At the r2SCAN level, a (101̄0) slab of PbPt in P6₃/mmc, #194 shows a work function of 4.10 eV. According to PBEsol, a (170) slab of BTaW₂ in Cmcm, #63 has a work function of 4.84 eV. According to r2SCAN, a (123̄1) slab of Mo₂V in P3̄m1, #164 has a work function of 4.01 eV. According to PBEsol, a (101̄8) slab of N₅V₄ in P6₃/mmc, #194 has a work function of 4.14 eV. According to r2SCAN, a (001) slab of C₃ScTa₂ in Immm, #71 has a work function of 3.51 eV. According to r2SCAN, the (112) surface of ErNiZnSi2 in P4/nmm (no spin) has a work function of 4.31 eV. According to r2SCAN, a (101̄2) slab of GaLiPd in P3̄m1, #164 has a work function of 3.75 eV. According to r2SCAN, a (321) slab of AlNb₆Rh in Pm3̄, #200 has a work function of 3.81 eV. According to r2SCAN, a (013) slab of GaPt in Pnma, #62 has a work function of 4.53 eV. At the r2SCAN level, the (112) surface of TiNb2Cu in P4/nmm shows a work function of 4.25 eV. At the r2SCAN+rVV10 level, a (101̄2) slab of BiGe₂O₆ in P3̄1m, #162 shows a work function of 6.78 eV. According to r2SCAN, a (111) slab of Al₉Co₂ in P2₁/c, #14 (spin-paired calculation) has a work function of 4.09 eV. According to r2SCAN, a (112) slab of Nb₃W in Immm, #71 has a work function of 4.59 eV. At the r2SCAN level, the (10-11) surface of Tb2Fe3Al in P63/mmc shows a work function of 2.97 eV. At the r2SCAN level, a (100) slab of BC₁₈NSi₂₀ in Pmm2, #25 shows a work function of 4.94 eV. According to PBEsol, a (110) slab of BC₂Lu₂ in I4/mmm, #139 has a work function of 3.02 eV. At the r2SCAN level, a (011̄7) slab of C₂Ta₃ in P3̄m1, #164 shows a work function of 4.00 eV. At the r2SCAN level, the (211) surface of Pd2AgHg in P4/mmm shows a work function of 4.58 eV. According to r2SCAN, the (100) surface of ScZr3Ru4 in Im-3m has a work function of 3.69 eV. When the (100) surface of Ag (Fm-3m) is measured, the work function is 4.6 eV ((100) face). At the r2SCAN level, a (100) slab of Ag in Fm3̄m, #225 shows a work function of 4.23 eV. At the r2SCAN level, the (105) surface of Ta5VRe4 in P4/mmm shows a work function of 4.83 eV. According to r2SCAN, the (010) surface of Rb3Au7 in Cmmm has a work function of 3.42 eV. As measured, VSi2 (P6222) has a work function of 3.2 eV (298 K). At the r2SCAN level, the (10-11) surface of C40 VSi2 in P6422 shows a work function of 4.72 eV. At the r2SCAN level, the (112) surface of LiGe in I41/amd shows a work function of 3.53 eV.